Crystal; System; Functional; Remark; Result
non-crystalline HfO2 with 6.7 surface OH groups per square nanometer; "reaction Hf(NMe2)4 → HfC8H24N4(H)* (in which the surface's O-H bond parts, with what it took from the surface in brackets; Hf(NMe2)4 = tetrakis(dimethylamido)hafnium) at a full inhibitor layer of butanoic acid (bound by nPrCOOH + OH* → C4H7O2* + H2O; 5.0 per nm²), surface cell area 1.19 nm²"; rev-vdW-DF2//r²SCAN+rVV10; "not checked against measurements; a product has no bond to the surface, and might desorb; a surface atom is drawn up, over an unknown barrier; one patch of a glass that a learned potential made"; E(adsorbed products) − E(separated reactants) 2.47 eV
bare TiN(100); "reaction CCTBA → Co2(CO)5(C6H10)* + CO* (CCTBA = dicobalt hexacarbonyl tert-butylacetylene) at a full inhibitor layer of butanethiol (bound by BuSH → C4H9S* + ½ H2; 5.6 per nm²), 1.78 nm² cell"; rev-vdW-DF2//r²SCAN+rVV10; "not checked against measurements; from a constrained structure, not a true saddle; its electronic state is in doubt; the reference layer relaxed to a lower form"; activation energy from the adsorbed state 6.96 eV
non-crystalline Al2O3 with 7.2 surface OH groups per square nanometer; "bis(acetylacetonato)dioxomolybdenum adsorbed on a full inhibitor layer of aniline (bound by aniline + OH* → C6H6N* + H2O; 4.5 per nm²), less one molecule per cell,, surface cell area 1.11 nm²"; r²SCAN+rVV10; "crowded by its periodic images; one patch of a glass that a learned potential made; the slab has a lower form"; "closest O···H contact, O of the molecule to H of an inhibitor 2.34 Å; elevation of the precursor's Mo above the highest non-hydrogen atom of the undisturbed layer 1.5 Å; Bader charge of the adsorbate -0.03 e"
clean tungsten (110) surface; "H2 adsorbed on a full inhibitor layer of diethyl sulfide (bound by Et2S → C2H5S* + C2H5*; 2.7 per nm²), surface cell area 1.48 nm²"; r²SCAN+rVV10; the reference surface relaxed to a lower form; "shortest H_mol···H_surf contact 2.65 Å; Bader charge of the adsorbate 0.00 e"
non-crystalline SiO2 with 4.1 surface OH groups per square nanometer; "bis(ethylcyclopentadienyl)ruthenium adsorbed on a full inhibitor layer of (dimethylamino)dimethyl(octyl)silane (bound by SiMe2(nOct)(NMe2) + H* → SiC10H23* + C2H7N; 2.8 per nm²), less one molecule per cell,, surface cell area 1.45 nm²"; transition-state theory on ωB97M-V//r²SCAN+rVV10; "not checked against measurements; a better pose may have been missed; one patch of a glass that a learned potential made; the reference layer relaxed to a lower form; the slab has a lower form; with estimated vibrations"; "Arrhenius desorption activation energy of the intact molecule at 250 °C 0.87 eV; common logarithm of k_des in s⁻¹ for the molecularly adsorbed species leaving intact at 150 °C 7.8; common logarithm of k_des in s⁻¹ for the molecularly adsorbed species leaving intact at 250 °C 9.9; common logarithm of k_des in s⁻¹ for the molecularly adsorbed species leaving intact at 350 °C 11.2"
β-Si3N4(0001) with 6.0 Si-H and 6.0 NH per nm²; reaction N-H* + Ru(dmbd)(CO)3 → N-Ru(CO)3(dmbd·H)* (Ru(dmbd)(CO)3 = tricarbonyl(2,3-dimethylbutadiene)ruthenium), 1.50 nm² cell; optB88-vdW//r²SCAN+rVV10; "r2SCAN+rVV10 missed its lab check on barriers; a lower path may exist"; "activation energy from the adsorbed state 3.17 eV; transition-state energy referenced to the reactants at infinite separation 2.40 eV"
clean platinum (111) surface; "tetrakis(dimethylamido)hafnium adsorbed on a full inhibitor layer of butylphosphonic acid (bound by BuPO3H2 → PC4H10O3* + ½ H2; 4.8 per nm²), less one molecule per cell,, surface cell area 1.67 nm²"; optB88-vdW//r²SCAN+rVV10; "not checked against measurements; the reference layer relaxed to a lower form"; E_ads of the molecule (negative = bound) -1.52 eV
clean copper (111) surface; "reaction Ru(PhEt)(Et-chd) → Ru(PhEt)* + Et-chd* (Ru(PhEt)(Et-chd) = (1-ethyl-1,4-cyclohexadiene)(ethylbenzene)ruthenium) at a full inhibitor layer of acetylacetone (enol) (bound by Hacac → C5H7O2* + ½ H2; 2.7 per nm²), surface cell area 1.48 nm²"; r²SCAN+rVV10; "not checked against measurements; a spectator ligand has slipped on or left its metal; an unconfirmed saddle; the inhibitors move aside, over an unknown barrier"; "transition-state energy referenced to the reactants at infinite separation 1.81 eV; activation energy from the adsorbed state 2.51 eV; ΔE‡ shift of the TS level by the inhibitor (inhibited − uninhibited, best site on each) 2.09 eV"
AlN(0001), with NH2 on three in four of the top Al atoms and NH3 on the rest, carrying the product of N-H* + Mo(NMe2)4 → N-Mo(NMe2)3* + HNMe2; reaction Mo(NMe2)3* + H2 → MoH(NMe2)2* + HNMe2, surface cell area 1.00 nm²; HSE06-D3(BJ)//r²SCAN+rVV10; "not checked against measurements; the polar slab has an unscreened field; the precursor's own reaction is doubtful; the reference surface relaxed to a lower form"; "activation energy from the adsorbed state 1.20 eV; transition-state energy referenced to the reactants at infinite separation 1.10 eV; overall reaction energy, separated reactants to separated products -0.13 eV"
Mo(110), with half a layer of O in threefold hollows (2×1); "bis(ethylcyclopentadienyl)ruthenium adsorbed on a full inhibitor layer of butanethiol (bound by BuSH → C4H9S* + ½ H2; 5.0 per nm²), less one molecule per cell,, 1.82 nm² cell"; r²SCAN+rVV10; "a better pose may have been missed; the reference layer relaxed to a lower form"; "closest C···H contact, C of the molecule to H of an inhibitor 2.50 Å; elevation of the precursor's Ru above the highest non-hydrogen atom of the undisturbed layer 2.2 Å; Bader charge of the adsorbate 0.02 e"
amorphous MoO3 with 4.1 OH/nm² (model of the native oxide on Mo); "reaction [C4H10O3P]* + Ru(tmm)(CO)3 → [C4H10O3P]Ru(tmm)(CO)2* + CO (Ru(tmm)(CO)3 = tricarbonyl(trimethylenemethane)ruthenium) at a full inhibitor layer of butylphosphonic acid (bound by BuPO3H2 + OH* → PC4H10O3* + H2O; 3.4 per nm²), cell footprint 1.46 nm², gas pressure set to 10 Pa"; transition-state theory on r²SCAN+rVV10; "not checked against measurements; an unconfirmed saddle; one patch of a glass that a learned potential made; with estimated vibrations"; "base-10 logarithm of the per-site net rate in s⁻¹ at 150 °C, assuming no competing reactions -17.9; base-10 logarithm of the per-site net rate in s⁻¹ at 250 °C, assuming no competing reactions -14.4; base-10 logarithm of the per-site net rate in s⁻¹ at 350 °C, assuming no competing reactions -12.0"
clean C54-TiSi2(001) surface; reaction HfCp(OMe)3 → Hf(C5H5)(OMe)2* + OMe* (HfCp(OMe)3 = (cyclopentadienyl)trimethoxohafnium), cell footprint 1.57 nm², gas pressure set to 10 Pa; transition-state theory on rev-vdW-DF2//r²SCAN+rVV10; "this method missed its lab check on sticking probabilities; other bonds change too; the product can fall back, so it assumes a further step that takes 1 s; the slab has a lower form"; "base-10 logarithm of the per-site net rate in s⁻¹ at 150 °C, assuming no competing reactions 0.9; base-10 logarithm of the per-site net rate in s⁻¹ at 250 °C, assuming no competing reactions 0.9; base-10 logarithm of the per-site net rate in s⁻¹ at 350 °C, assuming no competing reactions 0.8; base-10 logarithm of the per-site net rate in s⁻¹ at 450 °C, assuming no competing reactions 0.8"
clean ruthenium (0001) surface; "reaction SiC4H10* + SiC4H9* + H* → Si2C4H11* + C4H9* at a full inhibitor layer of butylsilane (bound by SiH3(nBu) → SiC4H10* + H2; 6.3 per nm²), surface cell area 1.57 nm²"; RPBE//r²SCAN+rVV10; "r2SCAN+rVV10 missed its lab check on layers' densities and losses; the products may lie far above their lowest places"; ΔE_rxn to the adsorbed products 2.32 eV
hydroxylated monoclinic ZrO2(-111), with 4.5 bridging OH per nm²; "reaction Ru(tmm)(CO)3 → Ru(tmm)(CO)2* + CO (Ru(tmm)(CO)3 = tricarbonyl(trimethylenemethane)ruthenium) at a full inhibitor layer of ethanol (bound by EtOH + OH* → C2H5O* + H2O; 4.5 per nm²), less one molecule per cell,, 1.33 nm² cell"; rev-vdW-DF2//r²SCAN+rVV10; "not checked against measurements; a spectator ligand has slipped on or left its metal"; overall reaction energy, separated reactants to separated products 1.80 eV
Si0.5Ge0.5(100), with OH on each dimer's Si and H on its Ge, on alternate sides of the row; reaction Ge-H* + Ru(EtCp)2 → Ge-Ru(EtCp)* + EtCpH (Ru(EtCp)2 = bis(ethylcyclopentadienyl)ruthenium), 1.22 nm² cell; r²SCAN+rVV10; one random arrangement of the alloy; d(Ru–Ge) of the new bond in the product 2.48 Å
Si(100)-(2×1), with one OH and one H on each dimer, and every OH on the same side of the row; tricarbonyl(2,3-dimethylbutadiene)ruthenium adsorbed, 1.18 nm² cell; optB88-vdW//r²SCAN+rVV10; not checked against measurements; E_ads of the molecule (negative = bound) -0.85 eV
bare NiAl(110); "reaction MoO2Cl2 → MoO2Cl2* (between the inhibitors) at a full inhibitor layer of butanethiol (bound by BuSH → C4H9S* + ½ H2; 6.5 per nm²), less one molecule per cell,, 0.92 nm² cell"; r²SCAN+rVV10; "not checked against measurements; the reference layer relaxed to a lower form"; E(adsorbed products) − E(separated reactants) -2.64 eV
clean cobalt (0001) surface; reaction Ru(acac)2(CO)2 → Ru(acac)(CO)2* + acac* (Ru(acac)2(CO)2 = bis(acetylacetonato)dicarbonylruthenium), cell footprint 1.47 nm², gas pressure set to 10 Pa; transition-state theory on optB88-vdW//r²SCAN+rVV10; "r2SCAN+rVV10 missed its lab check on sticking probabilities; a higher saddle may lie on the way; crowded by its periodic images; the adsorbed molecule has a nearly broken bond"; "base-10 logarithm of the per-site net rate in s⁻¹ at 150 °C, assuming no competing reactions 3.9; base-10 logarithm of the per-site net rate in s⁻¹ at 250 °C, assuming no competing reactions 4.1; base-10 logarithm of the per-site net rate in s⁻¹ at 350 °C, assuming no competing reactions 3.6; base-10 logarithm of the per-site net rate in s⁻¹ at 450 °C, assuming no competing reactions 1.2"
clean iridium (111) surface; "reaction HfCl4 → HfCl3* + Cl* at a full inhibitor layer of (dimethylamino)trimethylsilane (bound by SiMe3(NMe2) → SiC5H14N* + ½ H2; 1.9 per nm²), less one molecule per cell,, cell footprint 1.59 nm², gas pressure set to 10 Pa"; transition-state theory on optB88-vdW//r²SCAN+rVV10; "not checked against measurements; with estimated vibrations"; "Arrhenius parameter Ea for the rate constant from the adsorbed state at 250 °C 0.40 eV; log k (base 10, k in s⁻¹) for the surface reaction from the adsorbed state at 250 °C 9.3; log kb (base 10, backward reaction, s⁻¹) at 250 °C 11.4; log10(r_fwd / s⁻¹) per site at 250 °C, reverse reaction neglected 4.1"